DFT results

crystal, functional, area-specific resistance (ASR) [fΩ m²]
Ru (11-23) grain boundary, "LDA (CP2K, unrelaxed, basis: double-ζ polarised, mesh ang: 28, reach ang: 12, transmission mesh ang: 130)", 0.65
"vacancy-containing Σ3(111) Mo grain boundary (large-volume atomic site vacant, 2-fold supercell)", "LDA (CP2K, on a learned potential's structure, transmission mesh ang: 130)", 0.898
Σ17(410) grain boundary in Cu with a vacancy at the loose site and substitutional S at the tight site, "r2SCAN (our DFT code, on a learned potential's structure)", 0.758
second configuration of the Cu Σ17(530) GB, "r2SCAN (CP2K, on a learned potential's structure, transmission mesh ang: 130)", 0.207